formula & symmetry & system & theory & remark & result \\
\hline
alpha-quartz silica & P3$_{2}$21, trigonal & Ag$_{i}$ defect, net spin 0 μB at charge +1 and 1 μB at charge 0 & HSE06 & one charge is never the lowest (negative U); such energies were too low in their lab check & E$_{abs}$ for electron photoemission to the conduction band from q = 0 (vertical) 3.99 eV; vertical PL energy, valence band hole captured by the defect at q = 0 3.83 eV \\
beta-gallium oxide & - & C$_{i}$ defect, net spin 1 μB at charge +3 and 0 μB at charge +2, in a metastable form at charge +2 & HISS & one charge is never the lowest (negative U); a lower electronic state was found; such values missed their lab check & E$_{abs}$ for electron photoemission to the conduction band from q = +2 (vertical) 4.90 eV \\
monoclinic hafnium oxide & P2$_{1}$/c, monoclinic & Y$_{Hf}$ defect, net spin 2 μB at charge +1 and 1 μB at charge 0 & HISS & the same atoms are lower as another defect; the host also self-traps holes; such values missed their lab check & optical ionization energy (vertical) for hole detrapping from charge +1 2.07 eV \\
wurtzite zinc oxide & - & H$_{i}$-V$_{O}$, net spin 0 μB at charge +3 and 1 μB at charge +2, in a metastable form at charge +3 & HISS & one charge is never the lowest (negative U); the pair isn't bound at some charges; such values missed their lab check & E$_{abs}$ for electron photoemission to the conduction band from q = +2 (vertical) 2.94 eV; vertical PL energy, valence band hole captured by the defect at q = +2 0.53 eV \\
4H-SiC & P63mc & Mg on Si's site next to a vacancy of C, on the hexagonal site of C and the quasi-cubic site of Si, net spin 1 μB at charge -1 and 0 μB at charge -2, in a metastable form at charge -1 & DD-r2SCAN & such values missed their lab check & E$_{abs}$ for electron photoemission to the conduction band from q = -2 (vertical) 0.93 eV; vertical PL energy, valence band hole captured by the defect at q = -2 2.57 eV; optical ionization energy (vertical) for hole detrapping from charge -1 3.47 eV \\
c-silicon & - & C$_{i}$-Ga$_{Si}$, net spin 0 μB at charge +1 and 1 μB at charge 0, in a metastable form at charge 0 & HSE06 & it has rearranged away from the named sites; such energies were too low in their lab check & E$_{abs}$ for electron photoemission to the conduction band from q = 0 (vertical) 0.69 eV; vertical PL energy, valence band hole captured by the defect at q = 0 0.45 eV \\
monoclinic InGaZnO$_{4}$ (IGZO) & P2/m, monoclinic & Sb$_{Ga}$ defect, with its cations ordered, net spin 1 μB at charge +1 and 0 μB at charge 0 & HSE06 & one charge is never the lowest (negative U); such energies were too low in their lab check & E$_{abs}$ for electron photoemission to the conduction band from q = 0 (vertical) 1.65 eV; vertical PL energy, valence band hole captured by the defect at q = 0 1.37 eV \\
monoclinic ZrO2 & P21/c & Al on Zr's site, net spin 1 μB at charge 0 and 0 μB at charge -1 & HSE06 & the same atoms are lower as another defect; the host also self-traps holes; such energies were too low in their lab check & optical ionization energy (vertical) for hole detrapping from charge 0 2.38 eV \\
diamond-cubic Ge & Fd-3m & interstitial H, net spin 0 μB at charge +1 and 1 μB at charge 0 & HSE06 & one charge is never the lowest (negative U); such energies were too low in their lab check & E$_{abs}$ for electron photoemission to the conduction band from q = 0 (vertical) 0.12 eV; vertical PL energy, valence band hole captured by the defect at q = 0 0.67 eV \\
sinoite (disilicon dinitride oxide) & - & V$_{O}$ defect, net spin 1 μB at charge -1 and 0 μB at charge -2 & HSE06 & a lower electronic state was found; such energies were too low in their lab check & E$_{abs}$ for electron photoemission to the conduction band from q = -2 (vertical) 2.02 eV; vertical PL energy, valence band hole captured by the defect at q = -2 4.58 eV \\
alpha-alumina & R$\bar{3}$c, rhombohedral & Ru$_{Al}$ defect, net spin 1 μB at charge -4 and 0 μB at charge -5 & DD-r2SCAN & one charge is never the lowest (negative U); an unsure charge correction; such values missed their lab check & E$_{abs}$ for electron photoemission to the conduction band from q = -5 (vertical) 2.73 eV; vertical PL energy, valence band hole captured by the defect at q = -5 7.42 eV \\
β-silicon nitride & - & H$_{i}$-C$_{Si}$, net spin 1 μB at charge -2 and 0 μB at charge -3, in a metastable form at charge -2 & HSE06 & one charge is never the lowest (negative U); such energies were too low in their lab check & E$_{abs}$ for electron photoemission to the conduction band from q = -3 (vertical) 3.99 eV; vertical PL energy, valence band hole captured by the defect at q = -3 1.78 eV \\